Computed values

Crystal  Symmetry  Case  Method  Remark  Result
TiAl (titanium monoaluminide)  P4/mmm  bound C–vacancy pair, with the vacancy on the Al site,, C adjacent to 4 Ti and 1 Al, including the cost of creating the vacancy, CH4 as C source with H2 as by-product, elemental reservoir for the removed Al  PBEsol on rescaled r²SCAN geometries  not checked against measurements; run without spin, though r2SCAN would give the crystal moments  solution energy E_sol excluding zero-point energy 3.31 eV; impurity solution energy after r2SCAN zero-point correction 2.76 eV
first-formed intermediate in the aqueous reaction of HF with the SiO2 model cluster Si(OH)3-OSiH3 that cleaves the silicon–oxygen bond  -  6 further explicit waters, etchant at 1 mol/L, associative path; at this point: adduct  B3LYP-D4/C-PCM  -  Si–O(leaving group) distance 1.755 Å; silicon–fluorine distance in the new bond 1.742 Å; angle between the newly formed bond and the leaving-group bond 178 deg